Computed values

TiN(100) (bare) versus OH-terminated a-SiO2 at 4.1 per nm², initial uptake of MoOCl4 after the inhibitor acetylacetone (enol) (100 Pa; a full layer wherever it stays), partial pressure of the precursor: 10 Pa | transition-state theory on optB88-vdW//r2SCAN+rVV10 (no better than guessing on published processes) (remark: r2SCAN+rVV10 missed its lab check on sticking probabilities; first steps on ideal surfaces, not a film's selectivity; one patch of a glass that a learned potential made; the limits are for a further step that takes 1 s or no time; the slab has a lower form; this approach missed its lab check on selectivity; uptake on TiN(100) may be too high) | lower bound on log₁₀(r_TiN(100)/r_SiO2) at 550 °C: -4.6 | upper limit of lg(R_TiN(100)/R_SiO2) at T = 550 °C: 2.4